Relaxed structures from a DFT study of these cases:
- an O vacancy with added H near the interface of amorphous HfO2 on amorphous Al2O3
- an O vacancy near the interface of amorphous HfO2 on amorphous Al2O3

They can include metastable forms and reference structures, such as a clean host or a free molecule. Learned potentials proposed many of the starting structures, and made any amorphous part.

A periodic cell (Al52HHf40O157, net moment 1 μB), relaxed in HSE06:
250
Lattice="11 0 0 0 11 0 0 0 23.3476" pbc="T T T"
Al 3.32 7.174 0.006
O 0.765 4.531 0.143
Hf 0.055 6.565 0.242
Hf 1.201 9.517 0.321
Hf 4.705 2.312 0.427
O 2.419 0.189 0.498
O 9.679 3.084 0.503
O 3.771 5.466 0.513
O 7.134 7.274 0.614
Hf 8.174 1.851 0.8
Hf 4.529 10.005 0.948
O 1.753 7.625 1.145
Hf 8.072 8.956 1.084
O 10.046 8.222 1.152
O 4.432 7.83 1.317
O 8.589 10.991 1.472
O 7.471 4.986 1.562
O 1.004 1.956 1.651
Hf 5.356 5.825 1.847
O 6.315 9.834 1.803
O 4.399 1.149 1.977
O 5.065 3.763 1.953
O 10.189 5.638 2
Hf 0.086 3.776 2.141
O 0.866 9.879 2.321
O 7.048 1.764 2.602
O 3.416 9.934 2.598
Hf 2.351 0.728 2.713
O 1.644 4.422 3.046
Hf 2.904 7.996 3.04
Hf 10.663 8.355 3.146
O 8.435 9.037 3.166
Hf 8.443 5.264 3.286
O 3.906 6.272 3.305
Hf 7.38 10.896 3.371
O 9.543 3.486 3.509
O 6.62 6.458 3.493
Hf 5.3 2.634 3.656
O 1.184 7.212 3.674
O 3.502 1.806 4.111
O 9.409 6.951 4.173
O 7.101 3.985 4.334
O 1.241 0.902 4.377
O 8.957 0.596 4.461
O 4.523 4.223 4.615
Hf 2.617 5.155 4.603
Hf 7.468 7.92 4.736
O 6.394 9.747 4.761
O 3.237 8.551 4.91
Hf 8.38 2.534 5.049
O 10.736 9.185 4.951
O 6.455 1.567 5.143
Hf 10.761 0.134 5.421
O 1.914 3.499 5.545
Hf 5.723 5.542 5.661
O 7.742 6.06 5.817
O 5.757 7.571 5.843
Hf 2.639 1.617 6.041
O 1.283 6.035 6.011
Hf 4.638 9.252 6.03
O 4.19 0.242 6.082
O 10.029 5.057 6.143
Hf 10.46 7.155 6.102
O 10.287 2.101 6.169
O 8.602 8.546 6.252
O 3.798 5.887 6.42
O 1.42 0.032 6.72
O 8.094 3.16 6.923
O 4.346 2.789 7.015
Hf 0.62 4.053 6.979
Hf 5.638 1.2 7.209
O 0.888 8.216 7.243
O 9.893 10.646 7.362
O 7.698 0.788 7.521
Hf 8.429 5.099 7.523
O 6.251 4.99 7.552
Hf 2.459 6.91 7.592
Hf 7.93 9.8 7.583
O 5.881 10.05 7.694
O 1.641 2.366 7.806
O 3.668 8.631 7.829
O 9.666 6.857 7.926
Hf 9.408 1.77 8.059
O 1.666 5.148 8.289
Hf 0.674 9.965 8.266
O 10.079 3.751 8.429
Hf 4.852 4.004 8.629
O 3.926 0.706 8.674
O 5.975 2.35 8.947
O 0.016 0.84 9.328
O 4.104 5.921 9.348
O 8.322 9.165 9.367
Hf 4.286 9.817 9.418
Hf 2.268 1.563 9.566
O 8.404 5.442 9.58
O 3.164 3.45 9.708
O 2.127 10.293 9.695
O 1.763 7.146 9.774
O 10.826 8.928 9.78
O 8.794 2.124 9.961
Hf 9.504 7.364 9.956
O 5.803 8.421 10.076
Hf 2.216 5.209 10.246
Hf 9.48 3.949 10.512
O 5.836 10.895 10.473
O 0.626 4.075 10.654
O 5.604 3.98 10.829
Hf 5.604 1.857 10.883
Hf 4.669 7.027 10.932
O 3.497 8.693 11.058
Hf 7.267 9.592 11.088
O 3.725 1.467 11.243
H 10.216 5.966 11.219
Hf 1.342 8.704 11.197
Hf 10.257 0.766 11.26
O 1.298 1.539 11.511
O 8.411 7.868 11.55
O 8.301 0.234 11.77
O 3.175 5.98 11.972
O 10.134 2.619 12.06
O 8.264 4.403 12.108
Al 6.536 4.665 12.12
O 6.22 6.427 12.087
O 0.049 10.093 12.119
Al 0.794 3.231 12.224
Al 2.738 1.262 12.725
O 6.529 2.094 12.68
Al 10.688 6.327 12.838
O 1.115 7.408 12.882
Al 7.503 7.32 13.023
O 6.821 9.069 13.013
O 0.49 4.782 13.165
Al 8.192 1.326 13.309
O 2.174 2.957 13.347
O 2.15 10.595 13.301
O 4.297 0.7 13.632
O 9.031 6.352 13.626
Al 2.732 6.651 13.618
O 9.876 0.72 13.696
O 6.585 4.543 13.909
Al 0.386 10.678 13.904
Al 8.379 4.523 14.021
O 3.56 8.24 13.975
Al 5.684 1.574 14.186
O 8.675 2.793 14.305
Al 3.601 10.086 14.27
O 7.06 0.477 14.505
O 4.382 5.883 14.454
Al 1.49 4.106 14.697
Al 6.842 9.718 14.668
O 6.747 7.299 14.768
O 0.869 1.218 14.957
Al 10.244 2.1 14.956
Al 4.892 7.553 15.01
O 1.963 5.846 15.066
Al 5.365 4.617 15.153
O 10.842 9.629 15.224
O 5.19 9.523 15.301
O 5.24 2.787 15.421
O 10.838 3.792 15.414
O 8.236 9.172 15.613
O 8.434 5.184 15.823
O 3.139 10.882 15.796
Al 8.214 7.296 15.891
O 2.43 3.227 15.985
Al 2.219 1.382 16.052
O 9.984 7.072 16.218
O 9.642 1.198 16.343
Al 9.327 10.407 16.359
Al 10.253 5.183 16.465
Al 0.058 8.449 16.514
O 4.3 7.336 16.667
Al 2.295 6.272 16.806
O 5.846 4.901 16.889
Al 4.359 10.33 17.021
Al 5.522 2.393 17.191
O 1.631 7.93 17.154
Al 7.625 4.68 17.348
O 5.358 0.715 17.44
O 7.259 2.864 17.381
O 0.746 5.515 17.357
O 7.362 7.163 17.483
Al 8.511 1.651 17.576
O 10.35 9.691 17.64
O 8.015 10.974 17.608
O 2.514 1.581 17.756
Al 2.55 3.416 17.781
Al 5.615 7.616 17.795
O 3.203 5.19 17.903
O 9.613 4.409 17.974
O 5.51 9.326 18.016
O 2.954 10.092 18.196
O 4.418 3.181 18.42
Al 4.907 4.99 18.463
Al 2.119 8.676 18.685
Al 6.825 10.296 18.674
O 1.187 3.556 18.954
Al 0.175 5.049 19.033
O 9.14 2.064 19.137
O 7.623 5.143 19.081
Al 2.694 0.527 19.248
O 5.325 6.595 19.169
Al 10.699 10.39 19.233
Al 8.003 7.006 19.271
O 0.863 0.651 19.54
O 9.717 6.934 19.525
O 7.615 8.895 19.488
Al 8.831 3.858 19.592
O 0.691 9.009 19.681
O 3.065 7.938 19.939
O 1.116 6.276 19.961
O 6.71 0.449 20.099
Al 1.01 2.318 20.196
O 2.76 2.003 20.297
O 5.357 4.457 20.269
Al 3.98 3.231 20.39
O 9.457 10.795 20.39
Al 8.273 1.293 20.531
Al 0.009 7.58 20.46
O 3.796 10.661 20.525
O 10.28 4.242 20.551
Al 2.695 6.331 20.772
O 7.848 3.057 20.859
Al 5.733 6.114 20.974
O 7.264 7.018 20.997
O 2.988 4.556 21.11
Al 3.99 8.908 21.133
Al 7.248 8.757 21.199
Al 5.291 0.332 21.251
O 5.076 2.271 21.418
Al 6.396 3.513 21.636
O 5.664 9.4 21.552
O 4.33 6.987 21.704
O 0.491 2.432 21.903
Al 9.545 10.644 22.133
O 0.08 8.106 22.171
O 8.485 1.03 22.306
Al 10.386 3.887 22.353
O 6.408 5.123 22.392
O 1.949 6.366 22.419
O 8.388 9.331 22.432
O 9.452 5.556 22.719
O 3.133 8.986 22.77
Al 2.517 4.589 22.887
O 0.079 10.966 22.877
O 5.186 0.423 23.024
O 2.841 2.829 23.217
Al 1.363 1.582 23.265
O 6.633 2.749 23.292
Al 7.784 5.755 23.314

A periodic cell (Al52HHf40O157, net moment 1 μB), relaxed in HSE06:
250
Lattice="11 0 0 0 11 0 0 0 23.3476" pbc="T T T"
Al 3.316 7.168 0.007
O 0.763 4.521 0.148
Hf 0.054 6.557 0.239
Hf 1.196 9.511 0.327
Hf 4.7 2.294 0.431
O 2.414 0.18 0.518
O 9.678 3.072 0.506
O 3.768 5.457 0.513
O 7.145 7.261 0.605
Hf 8.171 1.841 0.789
Hf 4.522 9.997 0.959
O 1.756 7.62 1.141
O 10.062 8.23 1.138
Hf 8.074 8.945 1.063
O 4.429 7.826 1.319
O 8.601 10.986 1.459
O 7.466 4.972 1.571
O 1.001 1.947 1.678
Hf 5.347 5.81 1.849
O 6.327 9.831 1.768
O 4.401 1.139 1.99
O 5.059 3.749 1.954
O 10.179 5.635 1.999
Hf 0.079 3.777 2.15
O 0.872 9.872 2.33
O 7.055 1.755 2.596
O 3.426 9.93 2.624
Hf 2.354 0.723 2.744
Hf 2.895 7.992 3.046
O 1.634 4.413 3.059
Hf 10.657 8.354 3.136
O 8.443 9.027 3.143
Hf 8.428 5.257 3.305
O 3.893 6.267 3.3
Hf 7.402 10.889 3.348
O 9.549 3.489 3.533
O 6.599 6.447 3.483
Hf 5.3 2.63 3.663
O 1.172 7.203 3.654
O 3.49 1.825 4.125
O 9.411 6.955 4.171
O 7.099 3.959 4.329
O 1.277 0.847 4.445
O 8.974 0.566 4.469
O 4.523 4.226 4.613
Hf 2.613 5.157 4.609
Hf 7.451 7.927 4.713
O 6.339 9.737 4.666
O 3.218 8.522 4.933
O 10.769 9.158 4.962
O 6.463 1.557 5.146
Hf 8.393 2.507 5.053
Hf 10.772 0.101 5.479
O 1.913 3.511 5.575
Hf 5.715 5.548 5.655
O 7.741 6.046 5.765
O 5.766 7.583 5.851
O 1.294 6.071 6.001
Hf 4.649 9.28 5.985
O 4.186 0.261 6.072
Hf 2.633 1.619 6.082
Hf 10.468 7.186 6.081
O 10.286 2.074 6.179
O 10.047 5.101 6.177
O 8.569 8.648 6.172
O 3.801 5.907 6.411
O 1.416 0.01 6.831
O 8.115 3.172 6.913
O 4.352 2.797 7.02
Hf 0.644 4.115 7.013
Hf 5.657 1.222 7.188
O 0.857 8.206 7.307
O 9.909 10.624 7.392
O 7.735 0.808 7.505
O 6.267 4.983 7.532
Hf 8.418 5.112 7.5
Hf 2.515 6.992 7.577
Hf 7.94 9.823 7.592
O 5.899 10.091 7.655
O 1.613 2.404 7.834
O 9.467 6.98 7.831
O 3.705 8.694 7.795
Hf 9.431 1.794 8.08
O 1.632 5.283 8.316
O 10.094 3.776 8.426
Hf 0.629 9.937 8.369
O 3.912 0.742 8.654
Hf 4.894 3.993 8.664
O 6.013 2.324 8.943
O 10.989 0.801 9.369
O 4.219 5.851 9.367
O 8.453 9.287 9.389
Hf 4.311 9.879 9.4
Hf 2.277 1.599 9.577
O 8.429 5.486 9.584
O 3.161 3.483 9.7
O 2.138 10.328 9.732
O 2.276 7.317 9.821
Hf 9.435 7.302 9.844
O 0.016 8.675 9.937
O 8.867 2.191 10.002
O 5.827 8.434 10.007
Hf 2.245 5.278 10.226
O 5.878 10.907 10.407
Hf 9.576 4.036 10.534
O 0.702 4.081 10.682
O 5.649 3.937 10.815
Hf 5.65 1.845 10.896
Hf 4.589 7.123 10.885
Hf 7.291 9.592 11.069
O 3.759 1.472 11.241
O 3.646 8.93 11.212
Hf 10.212 0.85 11.295
H 10.249 6.08 11.302
Hf 1.529 8.878 11.325
O 1.317 1.553 11.518
O 8.395 7.865 11.522
O 8.262 0.277 11.775
O 3.182 5.993 11.996
O 6.154 6.465 12.044
O 10.18 2.691 12.111
O 8.259 4.448 12.102
Al 6.523 4.719 12.086
O 0.028 10.147 12.098
Al 0.853 3.255 12.242
Al 2.747 1.259 12.712
O 6.495 2.066 12.725
O 1.052 7.431 12.791
Al 10.662 6.301 12.909
Al 7.471 7.333 12.984
O 6.821 9.087 12.995
O 0.532 4.795 13.207
O 2.14 10.51 13.211
Al 8.133 1.306 13.347
O 2.214 2.957 13.366
Al 2.727 6.607 13.628
O 4.245 0.683 13.659
O 9.836 0.722 13.691
O 8.995 6.383 13.671
O 6.555 4.564 13.88
Al 0.355 10.676 13.881
Al 8.34 4.517 14.008
O 3.499 8.208 13.999
Al 5.641 1.542 14.214
O 8.638 2.789 14.309
Al 3.573 10.047 14.257
O 7.022 0.448 14.54
O 4.352 5.866 14.472
Al 1.49 4.096 14.716
O 6.711 7.316 14.747
Al 6.822 9.677 14.669
O 0.869 1.204 14.899
Al 10.225 2.1 14.931
Al 4.861 7.537 15.014
Al 5.351 4.604 15.143
O 1.937 5.849 15.081
O 10.835 9.617 15.203
O 5.154 9.502 15.281
O 5.22 2.788 15.415
O 10.827 3.774 15.414
O 8.23 9.15 15.604
O 8.416 5.171 15.814
Al 8.212 7.262 15.847
O 3.076 10.829 15.781
Al 2.198 1.358 16.04
O 2.412 3.207 15.995
O 9.985 7.053 16.204
O 9.643 1.188 16.327
Al 9.31 10.396 16.346
Al 10.242 5.167 16.465
Al 0.048 8.44 16.502
O 4.287 7.328 16.677
Al 2.279 6.262 16.819
O 5.83 4.886 16.883
Al 4.335 10.309 17
Al 5.506 2.39 17.181
O 1.616 7.92 17.156
Al 7.609 4.671 17.343
O 5.314 0.713 17.376
O 7.246 2.852 17.372
O 0.732 5.497 17.362
O 7.362 7.137 17.46
Al 8.506 1.645 17.559
O 10.342 9.686 17.624
O 8.002 10.969 17.591
O 2.49 1.556 17.747
Al 2.535 3.393 17.788
Al 5.619 7.605 17.786
O 3.188 5.175 17.908
O 9.596 4.391 17.967
O 5.515 9.321 17.992
O 2.951 10.074 18.196
O 4.405 3.167 18.419
Al 4.894 4.982 18.46
Al 2.111 8.662 18.685
Al 6.836 10.268 18.667
O 1.171 3.539 18.957
Al 0.16 5.037 19.037
O 9.131 2.049 19.125
O 7.611 5.127 19.077
Al 2.685 0.511 19.245
O 5.323 6.587 19.162
Al 10.691 10.378 19.223
Al 8.002 6.982 19.256
O 0.856 0.634 19.547
O 9.718 6.897 19.511
O 7.625 8.873 19.472
Al 8.819 3.839 19.585
O 0.674 8.992 19.669
O 3.054 7.925 19.942
O 1.112 6.257 19.965
O 6.7 0.431 20.081
Al 1.003 2.302 20.203
O 2.754 1.991 20.287
O 5.345 4.449 20.266
Al 3.972 3.219 20.388
O 9.448 10.782 20.377
Al 8.261 1.279 20.516
Al 0.002 7.56 20.452
O 3.786 10.649 20.523
O 10.266 4.22 20.551
O 7.829 3.037 20.844
Al 2.689 6.317 20.775
Al 5.732 6.105 20.97
O 7.263 7.005 20.983
O 2.981 4.541 21.116
Al 3.985 8.896 21.132
Al 5.283 0.317 21.244
Al 7.249 8.742 21.184
O 5.07 2.256 21.412
O 5.665 9.389 21.529
Al 6.386 3.501 21.632
O 4.328 6.977 21.703
O 0.493 2.421 21.913
Al 9.544 10.638 22.122
O 0.074 8.086 22.16
O 8.48 1.021 22.293
Al 10.385 3.876 22.355
O 6.412 5.111 22.387
O 1.947 6.355 22.422
O 8.389 9.322 22.415
O 9.451 5.54 22.719
O 3.131 8.981 22.77
Al 2.513 4.578 22.891
O 0.075 10.955 22.875
O 5.168 0.407 23.019
O 2.836 2.818 23.227
Al 1.36 1.575 23.286
O 6.624 2.736 23.287
Al 7.785 5.732 23.322

A periodic cell (Al52HHf40O157, charge -1), relaxed in HSE06:
250
Lattice="11 0 0 0 11 0 0 0 23.3476" pbc="T T T"
Al 3.323 7.175 0.008
O 0.766 4.527 0.155
Hf 0.057 6.566 0.253
Hf 1.197 9.519 0.338
Hf 4.703 2.303 0.441
O 2.411 0.188 0.517
O 9.678 3.077 0.512
O 3.776 5.461 0.512
O 7.161 7.266 0.616
Hf 8.169 1.846 0.792
Hf 4.529 10.004 0.96
O 1.765 7.627 1.139
Hf 8.08 8.956 1.069
O 10.071 8.241 1.151
O 4.438 7.829 1.32
O 8.609 10.997 1.46
O 7.465 4.974 1.587
O 1.007 1.956 1.688
O 6.333 9.841 1.77
Hf 5.346 5.812 1.865
O 4.394 1.143 1.991
O 5.057 3.752 1.967
O 10.176 5.636 2.005
Hf 0.078 3.785 2.164
O 0.874 9.886 2.337
O 7.041 1.754 2.584
O 3.425 9.935 2.616
Hf 2.356 0.728 2.76
Hf 2.9 7.998 3.049
O 1.63 4.426 3.07
Hf 10.657 8.374 3.161
O 8.444 9.043 3.151
Hf 8.428 5.263 3.329
O 3.889 6.268 3.301
Hf 7.407 10.904 3.367
O 9.554 3.496 3.548
O 6.596 6.456 3.491
O 1.176 7.22 3.65
Hf 5.307 2.634 3.68
O 3.502 1.822 4.139
O 9.409 6.967 4.174
O 7.103 3.958 4.339
O 8.982 0.583 4.481
O 1.282 0.853 4.461
O 4.527 4.232 4.622
Hf 2.613 5.165 4.63
Hf 7.453 7.936 4.722
O 6.341 9.743 4.668
O 3.228 8.546 4.923
O 10.762 9.178 4.977
O 6.482 1.549 5.148
Hf 8.403 2.519 5.087
Hf 10.778 0.117 5.509
O 1.923 3.509 5.581
Hf 5.716 5.559 5.666
O 7.745 6.051 5.765
O 5.776 7.595 5.864
O 1.275 6.072 6.005
Hf 4.651 9.285 6.004
O 4.197 0.265 6.085
Hf 2.649 1.622 6.116
Hf 10.437 7.182 6.12
O 10.287 2.086 6.207
O 10.033 5.094 6.174
O 8.569 8.64 6.191
O 3.796 5.946 6.384
O 1.421 0.005 6.846
O 8.094 3.17 6.94
O 4.373 2.798 7.031
Hf 0.635 4.109 7.01
Hf 5.669 1.218 7.217
O 0.847 8.208 7.316
O 9.91 10.621 7.412
O 6.261 5.002 7.534
Hf 8.415 5.122 7.537
O 7.741 0.802 7.555
Hf 2.499 6.997 7.587
Hf 7.95 9.812 7.625
O 5.906 10.088 7.661
O 1.612 2.4 7.841
O 3.697 8.702 7.8
O 9.478 6.961 7.866
Hf 9.426 1.814 8.134
O 1.713 5.229 8.277
O 10.08 3.797 8.417
Hf 0.627 9.943 8.392
O 3.898 0.751 8.665
Hf 4.921 3.992 8.694
O 6.028 2.312 8.967
O 10.989 0.801 9.388
O 4.229 5.842 9.386
O 8.438 9.259 9.412
Hf 4.286 9.882 9.42
Hf 2.256 1.627 9.613
O 8.344 5.475 9.604
O 3.207 3.474 9.7
H 10.752 5.787 9.735
O 2.131 10.341 9.745
O 2.248 7.289 9.79
O 0.024 8.655 9.947
O 8.932 2.232 10.046
Hf 9.505 7.245 9.963
O 5.8 8.441 10.018
Hf 2.233 5.261 10.219
O 5.854 10.905 10.419
Hf 9.675 4.183 10.547
O 0.817 3.896 10.619
O 5.651 3.924 10.831
Hf 5.635 1.839 10.919
Hf 4.58 7.114 10.901
Hf 7.277 9.59 11.074
O 3.615 8.917 11.216
Hf 10.188 0.925 11.321
O 3.744 1.465 11.261
Hf 1.502 8.899 11.369
O 8.332 7.853 11.517
O 1.311 1.504 11.569
O 8.238 0.294 11.78
O 3.175 5.985 11.985
O 8.262 4.438 12.118
Al 6.536 4.713 12.09
O 6.131 6.451 12.061
O 10.998 10.161 12.098
O 10.214 2.752 12.168
Al 0.903 3.246 12.257
Al 2.739 1.231 12.733
Al 10.617 6.296 12.66
O 6.464 2.048 12.752
O 1.089 7.457 12.809
Al 7.448 7.322 12.994
O 6.799 9.084 13.002
O 0.644 4.845 13.141
O 2.123 10.472 13.225
Al 8.1 1.296 13.368
O 2.248 2.934 13.39
Al 2.642 6.616 13.598
O 4.236 0.644 13.663
O 9.814 0.73 13.687
O 8.935 6.403 13.715
O 6.547 4.545 13.889
Al 0.331 10.673 13.873
Al 8.34 4.524 14.003
O 3.496 8.185 14.004
Al 5.62 1.509 14.232
O 8.607 2.782 14.328
Al 3.559 10.02 14.274
O 4.332 5.821 14.48
O 7.003 0.421 14.562
Al 1.499 4.128 14.698
Al 6.798 9.64 14.686
O 6.667 7.332 14.764
O 0.859 1.204 14.885
Al 10.213 2.115 14.906
Al 4.827 7.484 15.011
Al 5.338 4.571 15.142
O 1.935 5.867 15.1
O 10.819 9.626 15.21
O 5.125 9.5 15.311
O 5.205 2.75 15.443
O 10.818 3.805 15.359
O 8.227 9.137 15.604
O 8.414 5.163 15.826
Al 8.224 7.228 15.799
O 3.068 10.843 15.788
Al 2.181 1.37 16.034
O 2.386 3.218 16
O 9.984 7.048 16.229
O 9.653 1.196 16.32
Al 9.305 10.395 16.336
Al 10.251 5.177 16.456
Al 0.038 8.438 16.503
O 4.254 7.3 16.683
Al 2.299 6.272 16.823
O 5.819 4.872 16.885
Al 4.327 10.3 16.999
Al 5.51 2.369 17.207
O 1.605 7.922 17.167
Al 7.597 4.681 17.343
O 5.328 0.686 17.441
O 7.245 2.851 17.388
O 0.746 5.487 17.363
O 7.358 7.12 17.441
Al 8.519 1.652 17.552
O 10.337 9.692 17.626
O 7.999 10.98 17.579
O 2.49 1.561 17.744
Al 2.525 3.4 17.788
Al 5.615 7.587 17.765
O 3.184 5.169 17.93
O 9.614 4.392 17.972
O 5.497 9.298 17.985
O 2.942 10.075 18.198
O 4.405 3.158 18.432
Al 4.892 4.975 18.464
Al 6.798 10.297 18.635
Al 2.1 8.665 18.69
O 1.17 3.534 18.968
Al 0.163 5.032 19.031
O 9.139 2.048 19.124
O 7.615 5.131 19.077
Al 2.684 0.515 19.242
O 5.322 6.583 19.154
Al 7.996 7.001 19.236
Al 10.684 10.38 19.223
O 7.609 8.898 19.448
O 0.854 0.635 19.549
O 9.706 6.921 19.516
Al 8.822 3.843 19.581
O 0.668 8.997 19.68
O 3.048 7.928 19.946
O 1.103 6.257 19.97
O 6.695 0.438 20.08
Al 1.001 2.299 20.212
O 2.752 1.989 20.294
O 5.343 4.454 20.273
Al 3.969 3.22 20.391
O 9.446 10.786 20.382
Al 8.258 1.281 20.511
Al 10.994 7.562 20.459
O 3.786 10.652 20.521
O 10.264 4.222 20.558
O 7.822 3.038 20.832
Al 2.686 6.319 20.775
Al 5.74 6.114 20.964
O 7.258 7.028 20.964
O 2.977 4.542 21.118
Al 3.986 8.9 21.132
Al 5.282 0.324 21.245
Al 7.25 8.765 21.163
O 5.069 2.263 21.416
O 5.664 9.398 21.532
Al 6.387 3.509 21.63
O 4.332 6.981 21.7
O 0.495 2.424 21.922
Al 9.539 10.646 22.127
O 0.069 8.084 22.168
O 8.476 1.031 22.292
Al 10.388 3.884 22.363
O 6.433 5.123 22.379
O 1.952 6.36 22.424
O 8.382 9.33 22.414
O 9.455 5.545 22.728
O 3.137 8.987 22.772
Al 2.515 4.585 22.895
O 0.07 10.955 22.881
O 5.171 0.417 23.021
O 2.84 2.826 23.234
Al 1.365 1.586 23.297
O 6.624 2.75 23.287
Al 7.792 5.733 23.341
